DFT results

Formula; System; Theory; Remark; Integrated s spin density within the atom's PAW sphere [electrons]; Spin-up minus spin-down p occupancy of the atom's PAW sphere [electrons]; d component of the site-projected spin magnetisation (PAW sphere) [electrons]
glassy InGaZnO4; "Ga atom (neighbours O at 1.83, 1.86, 1.86 and 1.87 Å; nearest metal Zn at 2.81 Å; 2.53 Å from the defect) at interstitial H (charge 0; as H on metal; nearest metals Zn at 2.0 Å, Ga at 2.3 Å, Ga at 2.5 Å, Zn at 2.6 Å and Zn at 2.7 Å)"; r²SCAN; "a learned potential made the glass; the structure isn't a minimum in HSE06; this form is never the stable one in HSE06"; -0.002; -0.003; 0.001